Computed values

In2OTi6 (space group Fm-3m)
functional: r2SCAN meta-GGA
shear modulus: 59 GPa
Young's modulus: 154 GPa

CuAl5Se8 (space group F-43m)
functional: r2SCAN meta-GGA
shear modulus: 38 GPa
Young's modulus: 97 GPa

I12La7Te (space group R-3)
functional: r²SCAN+rVV10
shear modulus: 12 GPa
Young's modulus: 30 GPa

As23Cu44Sr7 (space group Fm-3m)
functional: r2SCAN meta-GGA
shear modulus: 35 GPa
Young's modulus: 94 GPa

CuPbSe3Tb (space group Pnma)
functional: r²SCAN+rVV10
shear modulus: 27 GPa
Young's modulus: 70 GPa

Hg3MgS4 (space group P-43m)
functional: r²SCAN+rVV10
shear modulus: 14 GPa
Young's modulus: 40 GPa

Ir2NbAl (space group P4/mmm)
functional: r2SCAN meta-GGA
shear modulus: 142 GPa
Young's modulus: 362 GPa

Hg2Te3Zn (space group Imm2)
functional: r²SCAN+rVV10
shear modulus: 16 GPa
Young's modulus: 44 GPa

In2ScSe4 (space group R-3m)
functional: r²SCAN+rVV10
shear modulus: 8 GPa
Young's modulus: 22 GPa

Co2GaHf2 (space group Immm)
functional: r2SCAN meta-GGA
shear modulus: 62 GPa
Young's modulus: 165 GPa

Fe3Ni5 (space group I4/mmm)
functional: r2SCAN meta-GGA
shear modulus: 96 GPa
Young's modulus: 250 GPa

LaLuTe6 (space group Amm2)
functional: r²SCAN+rVV10
shear modulus: 24 GPa
Young's modulus: 62 GPa

GdMn2O5 (space group Pbam)
functional: r2SCAN meta-GGA
shear modulus: 89 GPa
Young's modulus: 228 GPa

Ag2HgSe3SnTe (space group P1)
functional: r2SCAN meta-GGA
shear modulus: 12 GPa
Young's modulus: 34 GPa

Ti8FeRh3 (space group P4/mmm)
functional: r2SCAN meta-GGA
shear modulus: 79 GPa
Young's modulus: 200 GPa

La10Sb3Sn3 (space group P-62m)
functional: r²SCAN+rVV10
shear modulus: 30 GPa
Young's modulus: 76 GPa

ScPd6Cu (space group Fm-3m)
functional: r2SCAN meta-GGA
shear modulus: 44 GPa
Young's modulus: 120 GPa

Sc3InO6 (space group R-3)
functional: r2SCAN meta-GGA
shear modulus: 75.3 GPa
Young's modulus: 198 GPa

Co8Fe4Ga3Ge (space group R-3m)
functional: r2SCAN meta-GGA
shear modulus: 105 GPa
Young's modulus: 269 GPa

Sc3Se2S2 (space group C2/m)
functional: r2SCAN meta-GGA
shear modulus: 47 GPa
Young's modulus: 114 GPa

Cu2S2Se2SnZn (space group Fmm2)
functional: r2SCAN meta-GGA
shear modulus: 29 GPa
Young's modulus: 77 GPa

CdHgSTe (space group I2_12_12_1)
functional: r²SCAN+rVV10
shear modulus: 14 GPa
Young's modulus: 39 GPa

BaF4Fe (space group Cmc2_1)
functional: r²SCAN+U
shear modulus: 24 GPa
Young's modulus: 64 GPa

InY4Zn3 (space group Im-3m)
functional: r2SCAN meta-GGA
shear modulus: 38 GPa
Young's modulus: 95 GPa

AcSn5 (space group P6/mmm)
functional: r2SCAN meta-GGA
shear modulus: 13 GPa
Young's modulus: 37 GPa

chromium gallium carbide MAX phase (space group P6_3/mmc)
functional: GGA-PBEsol
shear modulus: 129 GPa
Young's modulus: 317 GPa

Al3FeO8Sr2 (space group P2_1)
functional: r²SCAN+U
shear modulus: 43 GPa
Young's modulus: 108 GPa

Ge2Te3 (space group P-31c)
functional: r2SCAN meta-GGA
shear modulus: 7 GPa
Young's modulus: 18 GPa

Gd2Mo3O12 (space group C2/c)
functional: r²SCAN+U
shear modulus: 33 GPa
Young's modulus: 86 GPa

CrOs3 (space group P6_3/mmc)
functional: r2SCAN meta-GGA
shear modulus: 213 GPa
Young's modulus: 527 GPa

InMn7N2 (space group P4/mmm)
functional: r2SCAN meta-GGA
shear modulus: 71 GPa
Young's modulus: 174 GPa

arsenopyrite iron arsenic sulfide
functional: r²SCAN+rVV10
shear modulus: 133 GPa
Young's modulus: 312 GPa